H interstitial near the amorphous HfO2/amorphous InGa3Zn2O8 interface (3.4 Å into the amorphous HfO2 from interface 2, bonded to 1 O at charge +1, bonded to 2 Hf at charge -1) was studied in hybrid DFT (HSE06) (remark: one site in one model), where its net spin moment (charge state -1) equals 0.00 μB, its length of the H atom's shortest bond, to Hf (charge state -1) equals 1.95 Å and its intrinsic atomic orbital (IAO) charge of the H atom (charge state -1) equals -0.26 e.

Within transition-state theory on optB88-vdW//r2SCAN+rVV10, the reaction O-H* + MoCl5 → O-MoCl4* + HCl at a full inhibitor layer of trimethoxy(propyl)silane (bound by Si(nPr)(OMe)3 + H* → SiC5H13O2* + CH4O; 2.0 per nm²), less one molecule per cell, on amorphous TiO2 with 4.1 OH per nm² (1.46 nm² cell, gas at 10 Pa) (remark: not checked against measurements; one patch of a glass that a learned potential made; with estimated vibrations) is found to have a log10 of the net rate per site in s⁻¹, ignoring competing reactions (250 °C) of 2.5, a log10 of the net rate per site in s⁻¹, ignoring competing reactions (400 °C) of 2.7 and a log10 of the net rate per site in s⁻¹, ignoring competing reactions (550 °C) of 2.1.

the reaction WCp2* + H* → W(Cp)* + CpH* on W(110) was studied in harmonic transition-state theory on RPBE//rev-vdW-DF2 (remark: the saddle is only one stage's, and another may be higher; DFT didn't follow the whole path), where its log10 of the forward rate constant in s⁻¹ (200 °C, per site at unit coverages) equals -7.3, its log10 of the forward rate constant in s⁻¹ (300 °C, per site at unit coverages) equals -3.8, its log10 of the forward rate constant in s⁻¹ (400 °C, per site at unit coverages) equals -1.4 and its log10 of the backward rate constant in s⁻¹ (300 °C, per site at unit coverages) equals -0.5.

Within DFT (r2SCAN), an O atom (bonded to 1 In, 1 Ga and 1 Zn; 3.70 Å from the defect) at an O vacancy (charge +2; the missing O was bonded to 1 In, 1 Ga and 1 Zn; nearest metals Ga at 2.1 Å, In at 2.4 Å, Zn at 2.4 Å, Zn at 2.8 Å and In at 3.2 Å) in amorphous InGaZnO4 of low density (5.24 g/cm³) (remark: not checked against measurements; a learned potential made the glass; without the cell's charged background, about 0.2 eV higher per unit of positive charge; with the core hole its sign may differ) is found to have an initial-state O 1s binding-energy shift (relative to its element's mean in the defect-free film) of 0.22 eV and an initial-state O 1s binding-energy shift (relative to the same atom without the defect) of 0.14 eV.

HfCl4 adsorbed on bare WC(0001), ending in W (0.88 nm² cell) was studied in transition-state theory on rev-vdW-DF2//r2SCAN+rVV10 (remark: not checked against measurements; a lower, reacted state exists; the adsorbed molecule has a nearly broken bond), where its Arrhenius activation energy of molecular desorption (250 °C) equals 2.29 eV, its log10 of the rate constant of molecular desorption in s⁻¹ (150 °C) equals -9.9, its log10 of the rate constant of molecular desorption in s⁻¹ (250 °C) equals -4.7, its log10 of the rate constant of molecular desorption in s⁻¹ (350 °C) equals -1.2 and its log10 of the rate constant of molecular desorption in s⁻¹ (450 °C) equals 1.4.

Within DFT (r2SCAN), Si on Y's site in rhombohedral YOF in R-3m is found to have a distance from the Si atom to its nearest neighbour, O (charge +1) of 1.65 Å, a displacement of the Si atom from the lattice site (charge +1) of 0.82 Å, a distance from the Si atom to its nearest neighbour, O (charge -1) of 1.76 Å and a displacement of the Si atom from the lattice site (charge -1) of 0.46 Å.

layered hexagonal GaN held planar, containing substitutional oxygen on 12.5% of anion sites compensated by vacancies on 4.17% of cation sites (stress-free, Ga46N42O6 cell) was studied in DFT (r2SCAN) (remark: the same calculation in HSE06 missed its lab check), where its computed band gap (counting any defect levels) equals 1.9 eV.

Within r2SCAN+rVV10//rev-vdW-DF2, the reaction of adsorbed MoO2(NH)Cl with adsorbed H to produce adsorbed MoO2(NH) and HCl on the Mo/N-terminated (001) surface of β-Mo2N (remark: this method puts whole depositions too far uphill; the program warned about an electronic state) is found to have a reaction energy (each species adsorbed separately) of 2.29 eV.

3C-SiC (F-43m) with Te on 0.926% of the C sites (4.5×10²⁰ cm⁻³) (periodic array of neutral dopants, at the undoped r2SCAN lattice, no spin-orbit coupling) was studied in LAK on r2SCAN geometries (remark: not checked against measurements), where its number of free electrons per dopant equals 2.

tetragonal (P42/nmc) HfO2 with Ce on 6.25% of the cation sites, with the dopants filling adjacent cation planes in turn, normal to the polar phase's b axis (stress-free, Hf30Ce2O64 cell) was studied in DFT-PBEsol (remark: the same calculation in r2SCAN+rVV10 missed its lab check), where its energy relative to the polar Pca21 phase equals 62.1 meV per formula unit.

the gas-phase dissociative electron attachment e⁻ + Al(CH2tBu)Cl2 → Al(CH2tBu)Cl + Cl⁻ was studied in r2SCAN-D4//ωB97X-D3(BJ) (remark: not checked against measurements), where its thermochemical threshold energy at 0 K equals 1.43 eV.

Within optB88-vdW//rev-vdW-DF2, Ru(EtCp)2 adsorbed on Al-terminated RuAl(100) precovered with 1.2 (EtCp) per nm² (1.61 nm² cell) (remark: the same calculation in rev-vdW-DF2 missed its lab check on clean surfaces; the search may have missed a lower arrangement of the layer) is found to have an adsorption energy (negative if bound) of -1.15 eV and a change in adsorption energy from the clean surface (positive if weaker) of -0.27 eV.

Within optB88-vdW//rev-vdW-DF2, CH3NC(CH3)NCH2* → CH3NC(CH3)NCH* + H* on Co(0001) (remark: not checked against measurements) is found to have a reaction energy (each species adsorbed separately) of -0.15 eV.

Interstitial Ru in rutile GeO2 in P42/mnm was studied in DD-RSH-CAM, where its distance from the Ru atom to its nearest neighbour, O (charge +4) equals 1.85 Å, its distance from the Ru atom to its nearest neighbour, O (charge +3) equals 1.91 Å, its distance from the Ru atom to its nearest neighbour, O (charge +2) equals 1.95 Å and its distance from the Ru atom to its nearest neighbour, O (charge +1) equals 1.94 Å.

PCl3 over Ir(111) partly covered by a (2×2) O adlayer of one-quarter monolayer in fcc threefold hollows (coverage 0.98 per nm², reacted: split into PCl2 (on Ir and O) and Cl (on Ir), 1 P-Cl bond opened) was studied in r2SCAN+rVV10 (remark: not checked against measurements; other products may be lower), where its reactive adsorption energy from the gas (negative if exothermic) equals -3.54 eV.

Within PBE0-D3(BJ)//ωB97X-D3(BJ), the electron-attachment-induced cleavage of vapor-phase CHF2Br into neutral CHF2 and the atomic bromine anion (remark: not checked against measurements) is found to have a thermochemical threshold energy at 0 K of -0.35 eV.

Within PBEsol + non-self-consistent spin-orbit coupling on rescaled r2SCAN geometries, a freestanding 1.9-nm-thick (100)-oriented thin film of ruthenium silicide RuSi in Pm-3m, #221 (13 atomic layers, both faces Si-terminated, 300 K, current along [010]) (remark: not checked against measurements) is found to have a ballistic conductance per width (Fermi level shifted by -0.2 eV) of 14.1 G₀/nm, a ballistic conductance per width (Fermi level shifted by -0.1 eV) of 16.0 G₀/nm, a ballistic conductance per width (Fermi level shifted by +0.1 eV) of 14.4 G₀/nm and a ballistic conductance per width (Fermi level shifted by +0.2 eV) of 12.7 G₀/nm.

Off-center substitutional Si at the Zr site in zirconium silicide ZrSi in Cmcm, #63 was studied in r2SCAN + defect scattering theory (remark: not checked against measurements), where its residual resistivity in the dilute limit (averaged over directions) equals 35.9 μΩ cm per at.%, its residual resistivity in the dilute limit (along a) equals 43.4 μΩ cm per at.%, its residual resistivity in the dilute limit (along b) equals 34.7 μΩ cm per at.% and its residual resistivity in the dilute limit (along c) equals 29.5 μΩ cm per at.%.

interstitial H near the interface of nitrided SiO2 on 4H-SiC(11-20) (1.5 Å into the amorphous SiO2 from interface 2, bonded to 1 N at charge +1, bonded to 1 Si at charge -1) was studied in TASK (remark: one site in one model; shallow levels aren't counted; its depth differs with its charge), where its stable charge with the Fermi level at the VBM of 4H-SiC equals 1 e and its stable charge with the Fermi level at the CBM of 4H-SiC equals -1 e.

Within ωB97M-V//ωB97X-D3(BJ), gaseous MoH(CO)4 (name: tetracarbonylhydridomolybdenum) is found to have a change in the anion's energy on relaxing from the neutral's geometry of -0.83 eV.

Within transition-state theory on rev-vdW-DF2//r2SCAN+rVV10, the reaction MoCl5 → MoCl4* + Cl* at a full inhibitor layer of 3-hexyne (bound by hexyne → C6H9* + ½ H2; 3.3 per nm²), less one molecule per cell, on Mo(110) (clean surface) (1.54 nm² cell, gas at 10 Pa) (remark: not checked against measurements; an unconfirmed saddle; with estimated vibrations) is found to have a Arrhenius activation energy of the reaction from the adsorbed state (400 °C) of 0.34 eV, a log10 of the rate constant of the reaction from the adsorbed state in s⁻¹ (400 °C) of 10.7 and a log10 of the forward rate per site in s⁻¹, ignoring the reverse reaction (400 °C) of 4.1.

Within ωB97M-V/SMD//B3LYP-D4 with no outer waters, the aqueous conversion of [TiO(C2H4NO2)(OH)3(H2O)]²⁻ (distorted octahedral, singlet, ligand bound by 1 amine N) to [TiO(C2H4NO2)(OH)3]²⁻ (octahedral, singlet, ligand bound by 1 amine N and 1 carboxyl O) (balanced by liquid water; ligand, in any protonation state: glycinate) (remark: not checked against measurements) is found to have a standard Gibbs energy change at 25 °C of -19.5 kJ/mol.

A surface O atom (bonded to H and Si, and to Al of the adsorbate; donating an H bond to O; level with the adsorbate-free surface's top heavy atom) beside the adsorbed product of the step O-AlMe(OiPr)* + O3 → O-Al(OiPr)(CH2-OOOH)* (earlier: AlMe2(OiPr) monomer binds at O-H and loses Me as CH4) on low-cristobalite SiO2 (101) facet terminated by single silanols at 4.9/nm² (coverage 0.61 per nm²) was studied in r2SCAN+rVV10 (remark: the product may have lower forms), where its bond length O-H equals 1.03 Å, its bond length O-Si equals 1.67 Å, its bond length O-Al (to the adsorbate) equals 1.89 Å and its hydrogen-bond length from H to its acceptor (donated to O) equals 1.51 Å.

One Ar atom in SiOₓ glass (x = 1.75, simulated as Si40O70) (at one cell's bottleneck, in a ring of 7 Si and 6 O atoms, centred 2.17 Å from the nearest atom of the undisturbed glass, closest contact Ar to O 2.62 Å) was studied in PBE0-D3(BJ) on r2SCAN+rVV10 geometries (remark: not checked against measurements; the glass is a bond-switching model), where its barrier to permeation (highest point of the easiest path through the glass, relative to the free gas) equals 1.41 eV and its barrier to diffusion (highest point of the easiest path through the glass, relative to the lowest site) equals 1.66 eV.

The initial uptake of MoCl5 after the inhibitor pyridine (100 Pa; a full layer wherever it stays) on bare Mo(110) vs. a-SiO2 (4.1 OH/nm²) (precursor at 10 Pa) was studied in transition-state theory on optB88-vdW//r2SCAN+rVV10 (no better than guessing on published processes) (remark: r2SCAN+rVV10 missed its lab check on sticking probabilities; first steps on ideal surfaces, not a film's selectivity; one patch of a glass that a learned potential made; the slab has a lower form; this approach missed its lab check on selectivity; uptake on Mo(110) may be too high; uptake on SiO2 may be too low), where its log10 of the uptake rate on Mo(110) over that on SiO2 (250 °C) equals 0.0.

Mo adatom on freestanding pristine h-BN monolayer, biaxially stretched by 6% was studied in RPBE on r2SCAN+rVV10 geometries (remark: not checked against measurements; assumes that the spin changes freely), where its barrier to pass through the sheet from where it lands equals 3.42 eV.

CCCHCHCHO* → CHCHCHCC* + O* on Cu(111) was studied in harmonic transition-state theory on rev-vdW-DF2 (remark: this method missed its lab check on barriers), where its log10 of the forward rate constant in s⁻¹ (200 °C) equals -3.9, its log10 of the forward rate constant in s⁻¹ (300 °C) equals -1.1, its log10 of the forward rate constant in s⁻¹ (400 °C) equals 0.9 and its log10 of the backward rate constant in s⁻¹ (300 °C, per site at unit coverages) equals 4.6.

Within r2SCAN + a Boltzmann size-effect model, fluorite-type CoSi2 ((001) top surface, current in that plane and perpendicular to [110], single crystal with fully diffuse surfaces) (remark: not checked against measurements; its bulk resistivity comes from a calculation that missed its lab check) is found to have a square-wire resistivity at 295 K (5 nm wide) of 28.4 μΩ cm, a square-wire resistivity at 295 K (10 nm wide) of 18.2 μΩ cm and a square-wire resistivity at 295 K (20 nm wide) of 13.2 μΩ cm.

the rupture of the Ge–O linkage of Ge(OH)3-OH by the F⁻ anion with water as solvent (3 further explicit waters, etchant at 1 mol/L, associative path) was studied in ωB97M-V/C-PCM//B3LYP-D4 (remark: this method missed its lab check; in ωB97M-V/SMD it lies below a neighboring minimum, so is no barrier from that side), where its Gibbs energy of the second transition state relative to the separated reactants (2 H transfers, 25 °C) equals 50.8 kJ/mol.

Within PBE0-D3(BJ)//ωB97X-D3(BJ), the gas-phase ion-pair formation e⁻ + InMe(iPr) → In(iPr)⁺ + CH3⁻ + e⁻ (remark: not checked against measurements) is found to have a thermochemical threshold energy at 0 K of 7.75 eV.

The reaction PH3(g) → PH2* + H* (dissociative adsorption) at the two atoms of one dimer (bare Si and bare Si) on otherwise Cl-terminated Si(001)-(2×1) (2.36 nm² cell) was studied in HSE06-D3(BJ)//r2SCAN+rVV10 with a ωB97M-V cluster correction (remark: r2SCAN+rVV10 missed its lab check on barriers), where its activation barrier (from the adsorbed state) equals 1.00 eV, its transition-state energy (relative to the separated reactants) equals -0.49 eV and its reverse barrier equals 2.10 eV.

Within r2SCAN+rVV10, one H2O molecule in amorphous Ta2O5 network (at one cell's lowest site, centred 1.84 Å from the nearest atom of the undisturbed glass, closest contact H to O 1.55 Å, at rest) (remark: a learned potential made the glass; bonds of the glass change; for the intact gas, which may also react with the glass) is found to have a harmonic wavenumber of the guest with the glass held still (highest mode) of 3440 cm-1, a harmonic wavenumber of the guest with the glass held still (2nd highest mode) of 2860 cm-1, a harmonic wavenumber of the guest with the glass held still (3rd highest mode) of 1580 cm-1, a harmonic wavenumber of the guest with the glass held still (4th highest mode) of 990 cm-1, a harmonic wavenumber of the guest with the glass held still (5th highest mode) of 840 cm-1 and a harmonic wavenumber of the guest with the glass held still (6th highest mode) of 650 cm-1.